Calculated properties

Mg₃RuRh₂Sn₃ (No. 189)
functional: r2SCAN+D3(BJ)-ATM
remark: doubtful
average DOS within approximately ±0.2 eV of the Fermi level: 0.382 states/eV per atom

ordered Hf₀.₅Zr₀.₅N (No. 12), (010) facet, thickness t = 7.9 Å
functional: WC
average DOS within approximately ±0.2 eV of the Fermi level: 0.556 states/eV per atom

Nb5W3 (P4/mmm), (110) surface, 9.1 Å film
functional: r2SCAN+SOC
average DOS within approximately ±0.2 eV of the Fermi level: 0.920 states/eV per atom

Sr₂CaGa₂Ge₂ (No. 71), (010) facet, thickness t = 6.9 Å
functional: r2SCAN-L
remark: doubtful
average DOS within approximately ±0.2 eV of the Fermi level: 0.600 states/eV per atom